Computed values

beta-As₂Te₃, 2D sheet, 2L; PBEsol+D3; directional harmonic mean hole mass ⟨1/m_h*⟩⁻¹ 0.217 m₀
BaZrSn₂O₇ (C2); SG4; directional harmonic mean hole mass ⟨1/m_h*⟩⁻¹ 2.367 m₀
Zr2SiGeO8 (I-4m2); GGA-PBEsol; directional harmonic mean hole mass ⟨1/m_h*⟩⁻¹ 2.721 m₀; G_VRH 92.15 GPa; Hill Young's modulus E_H 241.5 GPa; elastic stiffness constant C11 377.2 GPa; elastic stiffness constant C12 76.14 GPa; elastic stiffness constant C13 145.6 GPa
Ag₃AsO₃ (R3c); WC; directional harmonic mean hole mass ⟨1/m_h*⟩⁻¹ 1.311 m₀
KTl2Br3 (Immm); mBEEF; directional harmonic mean hole mass ⟨1/m_h*⟩⁻¹ 0.776 m₀
LaOAt (P4/nmm); r2SCAN+D3(BJ) (remark: doubtful); directional harmonic mean hole mass ⟨1/m_h*⟩⁻¹ 0.575 m₀
Ca2AlGaAs2O2 (Cm); r2SCAN+D3(BJ); directional harmonic mean hole mass ⟨1/m_h*⟩⁻¹ 0.286 m₀
ScSeCl (Pmmn), 2D sheet, 2L; rVV10; directional harmonic mean hole mass ⟨1/m_h*⟩⁻¹ 0.351 m₀
CdAl₄Sb₃AsSe (Pm); GGA-PBEsol; directional harmonic mean hole mass ⟨1/m_h*⟩⁻¹ 0.210 m₀; median of the energy distribution of optical transitions 3.682 eV; ΔE_mix vs. R3m CdAl₄As₄Se and R3m CdAl₄Sb₄Se 13.42 meV per atom
SrPtTeO₆ (P312); HISS (remark: doubtful); directional harmonic mean hole mass ⟨1/m_h*⟩⁻¹ 3.496 m₀
Sn₂SiSe₄ (Cm); mBJ; directional harmonic mean hole mass ⟨1/m_h*⟩⁻¹ 0.271 m₀
MgHg2S3 (Cmc21); GGA-PBEsol; directional harmonic mean hole mass ⟨1/m_h*⟩⁻¹ 0.300 m₀; G_VRH 16.12 GPa; Hill Young's modulus E_H 44.32 GPa; maximum zone-centre phonon frequency ω_max of the modelled cell 343.9 cm⁻¹; Hill-averaged Poisson ratio 0.374; longitudinal wave velocity of the polycrystalline aggregate 3.687 km s⁻¹
Fr₃KCl₄ (Cmmm); MS0 (remark: doubtful); directional harmonic mean hole mass ⟨1/m_h*⟩⁻¹ 1.463 m₀
CdZn₄S₃Te₂ (Imm2); LDA; directional harmonic mean hole mass ⟨1/m_h*⟩⁻¹ 0.505 m₀
CsRb₂TaS₂Se₂ (Fmm2); LDA (remark: doubtful); directional harmonic mean hole mass ⟨1/m_h*⟩⁻¹ 1.323 m₀
ordered Mg₀.₈Zn₀.₂Se (I-4m2); mBEEF; directional harmonic mean hole mass ⟨1/m_h*⟩⁻¹ 0.663 m₀
ordered Hf₀.₂Zr₀.₈Se₂ (C2/m), 2D sheet, 1L; r2SCAN+D3(BJ); directional harmonic mean hole mass ⟨1/m_h*⟩⁻¹ 0.199 m₀
Ba₂CaB₂S₆ (C2/m); MS-PBEl (remark: doubtful); directional harmonic mean hole mass ⟨1/m_h*⟩⁻¹ 0.744 m₀
PdTl₂Cl₆ (Fm-3m); optB88-vdW (remark: doubtful); directional harmonic mean hole mass ⟨1/m_h*⟩⁻¹ 1.964 m₀
Ba₂AlGa₃O₈ (P3); r²SCAN (remark: doubtful); directional harmonic mean hole mass ⟨1/m_h*⟩⁻¹ 2.464 m₀
Cs₆TaNbPo₈ (P-43m); LAK; directional harmonic mean hole mass ⟨1/m_h*⟩⁻¹ 0.880 m₀
Sb2Se2S, sheet; LDA (remark: doubtful); directional harmonic mean hole mass ⟨1/m_h*⟩⁻¹ 0.611 m₀
In2Sb4S8ClF (Cm); LDA; directional harmonic mean hole mass ⟨1/m_h*⟩⁻¹ 0.888 m₀
CrS₂ (R3m), 2D sheet, 3L; LDA; directional harmonic mean hole mass ⟨1/m_h*⟩⁻¹ 2.045 m₀
ZnGePAs (Cc); GGA-PBEsol; directional harmonic mean hole mass ⟨1/m_h*⟩⁻¹ 0.131 m₀; G_VRH 45.26 GPa; Hill Young's modulus E_H 113.4 GPa; Hill-averaged Poisson ratio 0.253; longitudinal wave velocity of the polycrystalline aggregate 5.332 km s⁻¹; polycrystalline shear wave velocity 3.067 km s⁻¹
PbCdI₄ (C2/m), 2D sheet, 2L; rVV10; directional harmonic mean hole mass ⟨1/m_h*⟩⁻¹ 0.733 m₀
AgAlSiTe₄ (I-4); TASK (remark: doubtful); directional harmonic mean hole mass ⟨1/m_h*⟩⁻¹ 0.388 m₀
RbNaPb₂SbAs (Cm); HSE; directional harmonic mean hole mass ⟨1/m_h*⟩⁻¹ 0.397 m₀; ΔE_mix vs. P3m1 RbNaPb₂As₂ and P3m1 RbNaPb₂Sb₂ 7.697 meV per atom
ordered Hg₀.₆Zn₀.₄Te (C2); r²SCAN; directional harmonic mean hole mass ⟨1/m_h*⟩⁻¹ 0.082 m₀
Cs₁₀AgAuO₄Te₂ (I4/mmm); GGA-PBEsol (remark: doubtful); directional harmonic mean hole mass ⟨1/m_h*⟩⁻¹ 1.694 m₀
CsScCdBr₆ (P312); GGA-PBEsol (remark: doubtful); directional harmonic mean hole mass ⟨1/m_h*⟩⁻¹ 3.314 m₀
Al₃PAs₂ (Cmc2₁); GGA-PBEsol; directional harmonic mean hole mass ⟨1/m_h*⟩⁻¹ 0.343 m₀; G_VRH 39.75 GPa; Hill Young's modulus E_H 101.8 GPa; Hill-averaged Poisson ratio 0.280; Vickers hardness predicted by an empirical model 6.002 GPa